DFT results

precursor complex in the gas-phase ligand metathesis of AlH₂(C₂H₅) with BH₃ giving AlH₃ and BH₂CH₂CH₃, spin singlet by r2SCAN-D4//ωB97X-D3(BJ) (remark: not checked against measurements) -> enthalpy relative to the separated reactants at 298 K -188.8 kJ mol⁻¹
product complex of the gas-phase abstraction Ru(C2H5)Cp(CO)2 + O → Ru(CH3CH)Cp(CO)2 + OH, 2S+1 = 3 by r2SCAN-D4//ωB97X-D3(BJ) (remark: not checked against measurements) -> enthalpy relative to the separated reactants at 298 K -88.2 kJ mol⁻¹
product complex of the gas-phase protolysis Ru(MeCp)2 + HI → Ru(MeCp)I + MeCpH, singlet; MeCpH: 1-methylcyclopentadiene by PW6B95-D3(BJ)//ωB97X-D3(BJ) (remark: not checked against measurements) -> enthalpy relative to the separated reactants at 298 K 9.4 kJ mol⁻¹
the product complex of the gas-phase protolysis InCp + CH3SH → In(CH3S) + CpH, singlet by PBE0-D3(BJ)//ωB97X-D3(BJ) (remark: not checked against measurements) -> enthalpy relative to the separated reactants at 298 K 11.9 kJ mol⁻¹
post-abstraction complex for Ga(C₂H₅)₃ + O → Ga(CH₃CH)(C₂H₅)₂ + OH (gas phase), 2S+1 = 3 by ωB97M-V//ωB97X-D3(BJ) (remark: not checked against measurements) -> enthalpy relative to the separated reactants at 298 K -217.5 kJ mol⁻¹
intermediate of the gas-phase oxidative addition Rh(hfac)(CO) + CH4 → RhH(hfac)(CH3)(CO), singlet, with both the old and the new bonds; hfac: hexafluoroacetylacetonate by ωB97M-V//ωB97X-D3(BJ) (remark: not checked against measurements) -> enthalpy relative to the separated reactants at 298 K -62.9 kJ mol⁻¹
complex of NbH₃F₂ with AlH₂F formed when NbH₂F₃ and AlH₃ exchange ligands in the gas phase, spin singlet by ωB97M-V//ωB97X-D3(BJ) (remark: not checked against measurements) -> enthalpy relative to the separated reactants at 298 K -181.8 kJ mol⁻¹
the product complex of the gas-phase abstraction Rh(MeCp)(chd) + O → Rh(cyclo[CH2CHCHCHCHCH])(MeCp) + OH, triplet; chd: 1,3-cyclohexadiene by ωB97M-V//ωB97X-D3(BJ) (remark: not checked against measurements) -> enthalpy relative to the separated reactants at 298 K -255.6 kJ mol⁻¹
reactant complex of the gas-phase oxidative addition Rh(EtCp)(CO) + SiH2Cl2 → RhH(SiHCl2)(EtCp)(CO), spin singlet by PBE0-D3(BJ)//ωB97X-D3(BJ) (remark: not checked against measurements) -> enthalpy relative to the separated reactants at 298 K -89.0 kJ mol⁻¹
reactant complex of the gas-phase oxidative addition Cu(hfac) + SiH2Cl2 → CuH(SiHCl2)(hfac), singlet; hfac: hexafluoroacetylacetonate by PBE0-D3(BJ)//ωB97X-D3(BJ) (remark: not checked against measurements) -> enthalpy relative to the separated reactants at 298 K -71.5 kJ mol⁻¹
the reactant complex of the gas-phase protolysis ZrF4 + CH3CH(CH3)OH → Zr(CH3CH(CH3)O)F3 + HF, singlet by ωB97M-V//ωB97X-D3(BJ) (remark: not checked against measurements) -> enthalpy relative to the separated reactants at 298 K -89.8 kJ mol⁻¹
the product complex of the gas-phase protolysis IrF6 + PH3 → Ir(PH2)F5 + HF, quartet by PW6B95-D3(BJ)//ωB97X-D3(BJ) (remark: not checked against measurements; strong spin-orbit coupling is left out) -> enthalpy relative to the separated reactants at 298 K -118.4 kJ mol⁻¹
complex of Re(C₂H₅)F₅ with Zn(C₂H₅)F formed when ReF₆ and Zn(C₂H₅)₂ exchange ligands in the gas phase, S = 1/2 by PBE0-D3(BJ)//ωB97X-D3(BJ) (remark: not checked against measurements; strong spin-orbit coupling is left out) -> enthalpy relative to the separated reactants at 298 K -128.1 kJ mol⁻¹
intermediate of the gas-phase ligand exchange Sc(Me-amd)Cp2 + BH3 → ScHCp2 + BH2N(C(CH3)(NCH3))(CH3), singlet, with both the old and the new bonds; Me-amd: N,N'-dimethylacetamidinate by PW6B95-D3(BJ)//ωB97X-D3(BJ) (remark: not checked against measurements) -> enthalpy relative to the separated reactants at 298 K -165.7 kJ mol⁻¹
reactant complex of the gas-phase abstraction Co(acac)2 + Cl → Co(CH3C(O)CHC(CH2)O)(acac) + HCl, quintet; acac: acetylacetonate by PBE0-D3(BJ)//ωB97X-D3(BJ) (remark: not checked against measurements) -> enthalpy relative to the separated reactants at 298 K -134.2 kJ mol⁻¹
post-reaction complex of the gas-phase protolysis Pt(CH₃O)₂F₄ + CH₃OH → Pt(CH₃O)₃F₃ + HF, 2S+1 = 3 by r2SCAN-D4//ωB97X-D3(BJ) (remark: not checked against measurements; strong spin-orbit coupling is left out) -> enthalpy relative to the separated reactants at 298 K -73.0 kJ mol⁻¹
reactant complex of the gas-phase silylation Mo(N(CH3)2)4 + SiH2Cl2 → Mo(N(CH3)2)3(SiHCl2) + HN(CH3)2, spin singlet by r2SCAN-D4//ωB97X-D3(BJ) (remark: not checked against measurements) -> enthalpy relative to the separated reactants at 298 K -13.5 kJ mol⁻¹
complex of Mo(C₂H₅)Cl₃ with Al(C₂H₅)₂Cl formed when MoCl₄ and Al(C₂H₅)₃ exchange ligands in the gas phase, 2S+1 = 3 by PW6B95-D3(BJ)//ωB97X-D3(BJ) (remark: not checked against measurements) -> enthalpy relative to the separated reactants at 298 K -187.8 kJ mol⁻¹
reactant complex of the gas-phase abstraction Sc(Me-amd)Cp2 + CH3 → Sc(CH3NC(CH3)NCH2)Cp2 + CH4, doublet; Me-amd: N,N'-dimethylacetamidinate by ωB97M-V//ωB97X-D3(BJ) (remark: not checked against measurements) -> enthalpy relative to the separated reactants at 298 K -6.6 kJ mol⁻¹
Ta(CH₃O)₂(NH₂)₃···NH₃ precursor complex on the gas-phase protolysis pathway to Ta(CH₃O)(NH₂)₄ + CH₃OH, spin singlet by ωB97M-V//ωB97X-D3(BJ) (remark: not checked against measurements) -> enthalpy relative to the separated reactants at 298 K -24.5 kJ mol⁻¹
reactant complex of the gas-phase oxygen transfer Ru(CH3)Cp(CO) + N2O → RuO(CH3)Cp(CO) + N2, spin singlet by ωB97M-V//ωB97X-D3(BJ) (remark: not checked against measurements) -> enthalpy relative to the separated reactants at 298 K -29.4 kJ mol⁻¹
the reactant complex of the gas-phase oxidative addition Ir(hfac)(CO) + H2O → IrH(hfac)(OH)(CO), singlet; hfac: hexafluoroacetylacetonate by PBE0-D3(BJ)//ωB97X-D3(BJ) (remark: not checked against measurements) -> enthalpy relative to the separated reactants at 298 K -138.2 kJ mol⁻¹
reactant complex of the gas-phase ligand exchange RhCl3 + Si(CH3)3(N(CH3)2) → Rh(N(CH3)2)Cl2 + SiCl(CH3)3, spin singlet by PW6B95-D3(BJ)//ωB97X-D3(BJ) (remark: not checked against measurements; a ground state's spin is unsure) -> enthalpy relative to the separated reactants at 298 K -176.5 kJ mol⁻¹
complex of ReHCl₄ with SiHCl₃ formed when ReCl₅ and SiH₂Cl₂ exchange ligands in the gas phase, 2S+1 = 3 by PBE0-D3(BJ)//ωB97X-D3(BJ) (remark: not checked against measurements; strong spin-orbit coupling is left out) -> enthalpy relative to the separated reactants at 298 K -40.9 kJ mol⁻¹
MoI₄···HCOOH precursor complex on the gas-phase protolysis pathway to Mo(HCOO)I₃ + HI, 2S+1 = 3 by PW6B95-D3(BJ)//ωB97X-D3(BJ) (remark: not checked against measurements) -> enthalpy relative to the separated reactants at 298 K -44.5 kJ mol⁻¹
RC of the gas-phase OA reaction Rh(acac)(CO) + PH₃ -> RhH(acac)(PH₂)(CO), singlet; acac: acetylacetonate by r2SCAN-D4//ωB97X-D3(BJ) (remark: not checked against measurements) -> enthalpy relative to the separated reactants at 298 K -204.6 kJ mol⁻¹
reactant complex of the protolysis reaction AlH(CH₃)₂ + (CH₃)₂NNH₂ → AlH(CH₃N(CH₃)NH)(CH₃) + CH₄ in the gas phase, spin singlet by PW6B95-D3(BJ)//ωB97X-D3(BJ) (remark: not checked against measurements) -> enthalpy relative to the separated reactants at 298 K -115.8 kJ mol⁻¹
complex of TaHF₄ with GeH₃F formed when TaF₅ and GeH₄ exchange ligands in the gas phase, spin singlet by PBE0-D3(BJ)//ωB97X-D3(BJ) (remark: not checked against measurements) -> enthalpy relative to the separated reactants at 298 K 75.1 kJ mol⁻¹
MoF₅···CH₃OH precursor complex on the gas-phase protolysis pathway to Mo(CH₃O)F₄ + HF, S = 1/2 by PW6B95-D3(BJ)//ωB97X-D3(BJ) (remark: not checked against measurements) -> enthalpy relative to the separated reactants at 298 K -96.2 kJ mol⁻¹
intermediate formed when Co(CH₂CHCH₂)(CO)₃ undergoes gas-phase ligand exchange with AlI₃ to yield CoI(CO)₃ and Al(CH₂CHCH₂)I₂, S = 0, new bonds formed and old bonds not yet broken by r2SCAN-D4//ωB97X-D3(BJ) (ωB97X-V for some structures) (remark: not checked against measurements) -> enthalpy relative to the separated reactants at 298 K -21.4 kJ mol⁻¹
the product complex of the gas-phase ligand exchange Zn(C2H5)2 + Al(N(CH3)2)3 → Zn(N(CH3)2)(C2H5) + Al(N(CH3)2)2(C2H5), singlet by r2SCAN-D4//ωB97X-D3(BJ) (remark: not checked against measurements) -> enthalpy relative to the separated reactants at 298 K -141.7 kJ mol⁻¹
reactant complex of the gas-phase ligand exchange Rh(EtCp)(chd) + AlH3 → RhH(chd) + AlH2(EtCp), singlet; chd: 1,3-cyclohexadiene by PBE0-D3(BJ)//ωB97X-D3(BJ) (remark: not checked against measurements) -> enthalpy relative to the separated reactants at 298 K -54.4 kJ mol⁻¹